With DD-PBE0 + transition-state theory with r2SCAN prefactors, we obtain for interstitial H in amorphous In-Zn oxide (In:Zn = 2:1) (168-atom sample no. 2) (remark: a learned potential made the glass; the activation energy is too high, to judge by measurements) an Arrhenius activation energy of the defect diffusivity (q = +1, 100–400 °C) of 1.37 eV and a log₁₀(D₀ / cm² s⁻¹) for charge state +1, 100–400 °C of -0.6.

Calculations on O-site vacancy in amorphous quaternary In–Ga–Zn–O, In:Ga:Zn = 3:1:1 (168-atom supercell, sample 4) with HSE06 (relaxed in HSE06) + transition-state theory with r2SCAN prefactors (remark: a learned potential made the glass; not checked against measurements) yield an Arrhenius activation energy of the defect diffusivity (q = +2, 100–400 °C) of 1.20 eV and a log₁₀(D₀ / cm² s⁻¹) for charge state +2, 100–400 °C of -1.5.

With HISS + transition-state theory with r2SCAN prefactors, we obtain for interstitial H in amorphous In-Ga-Zn oxide (In:Ga:Zn = 5:1:3) (168-atom sample no. 6) (remark: a learned potential made the glass; the activation energy is too high, to judge by measurements) an Arrhenius activation energy of the defect diffusivity (q = +1, 100–400 °C) of 1.59 eV and a log₁₀(D₀ / cm² s⁻¹) for charge state +1, 100–400 °C of 0.4.

Calculations on H_i in a-Ga-Zn-O (Ga:Zn = 1:1) (162-atom supercell, sample 4) with HSE06 + transition-state theory with r2SCAN prefactors (remark: a learned potential made the glass; the activation energy is too high, to judge by measurements) yield an Arrhenius activation energy of the defect diffusivity (q = +1, 100–400 °C) of 1.19 eV and a log₁₀(D₀ / cm² s⁻¹) for charge state +1, 100–400 °C of -1.6.

With HSE06 (relaxed in HSE06) + transition-state theory with r2SCAN prefactors, we obtain for H interstitial in amorphous In-Ga-Zn-O (In:Ga:Zn = 2:3:1) (mean value over samples) (remark: a learned potential made the glass; the activation energy is too high, to judge by measurements) an Arrhenius activation energy of the defect diffusivity (q = +1, 100–400 °C) of 1.35 eV.

With HSE06 (relaxed in HSE06) + transition-state theory with r2SCAN prefactors, we obtain for H interstitial in amorphous In-Ga-Zn-O (In:Ga:Zn = 1:1:2) (162-atom supercell, sample 4) (remark: a learned potential made the glass; the activation energy is too high, to judge by measurements) an Arrhenius activation energy of the defect diffusivity (q = +1, 100–400 °C) of 1.52 eV and a log₁₀(D₀ / cm² s⁻¹) for charge state +1, 100–400 °C of -1.4.

With HISS + transition-state theory with r2SCAN prefactors, we obtain for interstitial H in amorphous InGaZnO4 of low density (5.24 g/cm³) (168-atom sample no. 1) (remark: a learned potential made the glass; the activation energy is too high, to judge by measurements) an Arrhenius activation energy of the defect diffusivity (q = +1, 100–400 °C) of 1.26 eV and a log₁₀(D₀ / cm² s⁻¹) for charge state +1, 100–400 °C of -0.3.

Calculations on H_i in a-In-Zn-O (In:Zn = 1:5) (150-atom supercell, sample 5) with HSE06 + transition-state theory with r2SCAN prefactors (remark: a learned potential made the glass; the activation energy is too high, to judge by measurements) yield an Arrhenius activation energy of the defect diffusivity (q = +1, 100–400 °C) of 1.24 eV and a log₁₀(D₀ / cm² s⁻¹) for charge state +1, 100–400 °C of -0.5.

Calculations on O-site vacancy in amorphous quaternary In–Ga–Zn–O, In:Ga:Zn = 1:4:1 (174-atom supercell, sample 6) with r2SCAN + transition-state theory (remark: a learned potential made the glass; not checked against measurements) yield an Arrhenius activation energy of the defect diffusivity (q = +2, 100–400 °C) of 1.52 eV and a log₁₀(D₀ / cm² s⁻¹) for charge state +2, 100–400 °C of -2.0.

Calculations on O-site vacancy in amorphous quaternary In–Ga–Zn–O, In:Ga:Zn = 3:2:1 (174-atom supercell, sample 6) with HISS + transition-state theory with r2SCAN prefactors (remark: a learned potential made the glass; not checked against measurements; the highest saddle's energy is only estimated) yield an Arrhenius activation energy of the defect diffusivity (q = +2, 100–400 °C) of 1.59 eV and a log₁₀(D₀ / cm² s⁻¹) for charge state +2, 100–400 °C of -0.1.

Calculations on H interstitial in amorphous In-Ga-Zn-O (In:Ga:Zn = 4:2:3) (mean value over samples) with DD-PBE0 + transition-state theory with r2SCAN prefactors (remark: a learned potential made the glass; the activation energy is too high, to judge by measurements) yield an Arrhenius activation energy of the defect diffusivity (q = +1, 100–400 °C) of 1.46 eV.

Calculations on O-site vacancy in amorphous quaternary In–Ga–Zn–O, In:Ga:Zn = 10:1:1 (177-atom supercell, sample 2) with DD-PBE0 + transition-state theory with r2SCAN prefactors (remark: a learned potential made the glass; not checked against measurements; the highest saddle's energy is only estimated) yield an Arrhenius activation energy of the defect diffusivity (q = +2, 100–400 °C) of 1.34 eV and a log₁₀(D₀ / cm² s⁻¹) for charge state +2, 100–400 °C of -1.8.

Calculations on an O vacancy in amorphous In-Ga oxide (In:Ga = 1:2) (180-atom sample no. 5) with HSE06 (relaxed in HSE06) + transition-state theory with r2SCAN prefactors (remark: a learned potential made the glass; not checked against measurements) yield an Arrhenius activation energy of the defect diffusivity (q = +2, 100–400 °C) of 1.10 eV and a log₁₀(D₀ / cm² s⁻¹) for charge state +2, 100–400 °C of -2.0.

With r2SCAN + transition-state theory, we obtain for O-site vacancy in amorphous quaternary In–Ga–Zn–O, In:Ga:Zn = 5:1:6 (162-atom supercell, sample 4) (remark: a learned potential made the glass; not checked against measurements) an Arrhenius activation energy of the defect diffusivity (q = +2, 100–400 °C) of 1.34 eV and a log₁₀(D₀ / cm² s⁻¹) for charge state +2, 100–400 °C of -0.9.

Calculations on O-site vacancy in amorphous quaternary In–Ga–Zn–O, In:Ga:Zn = 4:1:1 (mean value over samples) with HSE06 (relaxed in HSE06) + transition-state theory with r2SCAN prefactors (remark: a learned potential made the glass; not checked against measurements) yield an Arrhenius activation energy of the defect diffusivity (q = +2, 100–400 °C) of 1.33 eV.

Calculations on V_O in amorphous Ga-Zn-O (Ga:Zn = 2:1 at. ratio) (168-atom supercell, sample 2) with HISS + transition-state theory with r2SCAN prefactors (remark: a learned potential made the glass; not checked against measurements) yield an Arrhenius activation energy of the defect diffusivity (q = +2, 100–400 °C) of 2.03 eV and a log₁₀(D₀ / cm² s⁻¹) for charge state +2, 100–400 °C of 0.3.

With DD-PBE0 + transition-state theory with r2SCAN prefactors, we obtain for H interstitial in amorphous In-Ga-Zn-O (In:Ga:Zn = 2:2:1) (168-atom supercell, sample 8) (remark: a learned potential made the glass; the activation energy is too high, to judge by measurements) an Arrhenius activation energy of the defect diffusivity (q = +1, 100–400 °C) of 1.32 eV and a log₁₀(D₀ / cm² s⁻¹) for charge state +1, 100–400 °C of -0.7.

Calculations on V_O in amorphous Ga-Zn-O (Ga:Zn = 1:5 at. ratio) (150-atom supercell, sample 4) with DD-PBE0 + transition-state theory with r2SCAN prefactors (remark: a learned potential made the glass; not checked against measurements) yield an Arrhenius activation energy of the defect diffusivity (q = +2, 100–400 °C) of 1.50 eV and a log₁₀(D₀ / cm² s⁻¹) for charge state +2, 100–400 °C of -0.7.

With HSE06 (relaxed in HSE06) + transition-state theory with r2SCAN prefactors, we obtain for H interstitial in amorphous In-Ga-Zn-O (In:Ga:Zn = 1:1:4) (156-atom supercell, sample 1) (remark: a learned potential made the glass; the activation energy is too high, to judge by measurements) an Arrhenius activation energy of the defect diffusivity (q = +1, 100–400 °C) of 1.09 eV and a log₁₀(D₀ / cm² s⁻¹) for charge state +1, 100–400 °C of -1.2.

With r2SCAN + transition-state theory, we obtain for H interstitial in amorphous In-Ga-Zn-O (In:Ga:Zn = 3:1:2) (168-atom supercell, sample 6) (remark: a learned potential made the glass; the activation energy is too high, to judge by measurements; the highest saddle's energy is only estimated; corrected for the glass's own relaxation) an Arrhenius activation energy of the defect diffusivity (q = +1, 100–400 °C) of 1.15 eV and a log₁₀(D₀ / cm² s⁻¹) for charge state +1, 100–400 °C of -1.8.

With HSE06 + transition-state theory with r2SCAN prefactors, we obtain for H_i in a-Ga-Zn-O (Ga:Zn = 5:1) (174-atom supercell, sample 2) (remark: a learned potential made the glass; the activation energy is too high, to judge by measurements) an Arrhenius activation energy of the defect diffusivity (q = +1, 100–400 °C) of 0.86 eV and a log₁₀(D₀ / cm² s⁻¹) for charge state +1, 100–400 °C of -2.6.

With HISS + transition-state theory with r2SCAN prefactors, we obtain for O-site vacancy in amorphous quaternary In–Ga–Zn–O, In:Ga:Zn = 2:1:2 (mean value over samples) (remark: a learned potential made the glass; not checked against measurements) an Arrhenius activation energy of the defect diffusivity (q = +2, 100–400 °C) of 1.60 eV.

With r2SCAN + transition-state theory, we obtain for H_i in a-In-Ga-O (In:Ga = 2:1) (180-atom supercell, sample 3) (remark: a learned potential made the glass; the activation energy is too high, to judge by measurements) an Arrhenius activation energy of the defect diffusivity (q = +1, 100–400 °C) of 1.42 eV and a log₁₀(D₀ / cm² s⁻¹) for charge state +1, 100–400 °C of -0.8.

With HSE06 (relaxed in HSE06) + transition-state theory with r2SCAN prefactors, we obtain for an O vacancy in amorphous In2O3 (180-atom sample no. 2) (remark: a learned potential made the glass; not checked against measurements; corrected for the glass's own relaxation) an Arrhenius activation energy of the defect diffusivity (q = +2, 100–400 °C) of 0.95 eV and a log₁₀(D₀ / cm² s⁻¹) for charge state +2, 100–400 °C of -1.7.

With HSE06 + transition-state theory with r2SCAN prefactors, we obtain for H interstitial in amorphous In-Ga-Zn-O (In:Ga:Zn = 1:3:6) (154-atom supercell, sample 2) (remark: a learned potential made the glass; the activation energy is too high, to judge by measurements) an Arrhenius activation energy of the defect diffusivity (q = +1, 100–400 °C) of 1.29 eV and a log₁₀(D₀ / cm² s⁻¹) for charge state +1, 100–400 °C of -0.6.

Calculations on O-site vacancy in amorphous quaternary In–Ga–Zn–O, In:Ga:Zn = 1:3:2 (168-atom supercell, sample 6) with r2SCAN + transition-state theory (remark: a learned potential made the glass; not checked against measurements) yield an Arrhenius activation energy of the defect diffusivity (q = +2, 100–400 °C) of 1.72 eV and a log₁₀(D₀ / cm² s⁻¹) for charge state +2, 100–400 °C of -2.9.

With HSE06 + transition-state theory with r2SCAN prefactors, we obtain for H_i in a-Ga-Zn-O (Ga:Zn = 1:2) (156-atom supercell, sample 6) (remark: a learned potential made the glass; the activation energy is too high, to judge by measurements; a lower path may be missing) an Arrhenius activation energy of the defect diffusivity (q = +1, 100–400 °C) of 1.23 eV and a log₁₀(D₀ / cm² s⁻¹) for charge state +1, 100–400 °C of -0.5.

Calculations on H interstitial in amorphous In-Ga-Zn-O (In:Ga:Zn = 2:1:3) (162-atom supercell, sample 2) with r2SCAN + transition-state theory (remark: a learned potential made the glass; the activation energy is too high, to judge by measurements) yield an Arrhenius activation energy of the defect diffusivity (q = +1, 100–400 °C) of 1.21 eV and a log₁₀(D₀ / cm² s⁻¹) for charge state +1, 100–400 °C of -0.9.

With HSE06 + transition-state theory with r2SCAN prefactors, we obtain for interstitial H in amorphous In-Ga-Zn oxide (In:Ga:Zn = 1:2:1) (mean over samples) (remark: a learned potential made the glass; the activation energy is too high, to judge by measurements) an Arrhenius activation energy of the defect diffusivity (q = +1, 100–400 °C) of 1.31 eV.

With HSE06 + transition-state theory with r2SCAN prefactors, we obtain for V_O in amorphous In-Zn-O (In:Zn = 1:1 at. ratio) (162-atom supercell, sample 1) (remark: a learned potential made the glass; not checked against measurements; corrected for the glass's own relaxation) an Arrhenius activation energy of the defect diffusivity (q = +2, 100–400 °C) of 1.09 eV and a log₁₀(D₀ / cm² s⁻¹) for charge state +2, 100–400 °C of -1.6.

Calculations on an O vacancy in amorphous In-Zn oxide (In:Zn = 5:1) (mean over samples) with r2SCAN + transition-state theory (remark: a learned potential made the glass; not checked against measurements) yield an Arrhenius activation energy of the defect diffusivity (q = +2, 100–400 °C) of 1.15 eV.

Calculations on an O vacancy in amorphous In-Ga-Zn oxide (In:Ga:Zn = 2:1:1) (171-atom sample no. 2) with HSE06 (relaxed in HSE06) + transition-state theory with r2SCAN prefactors (remark: a learned potential made the glass; not checked against measurements; corrected for the glass's own relaxation) yield an Arrhenius activation energy of the defect diffusivity (q = +2, 100–400 °C) of 1.02 eV and a log₁₀(D₀ / cm² s⁻¹) for charge state +2, 100–400 °C of -2.2.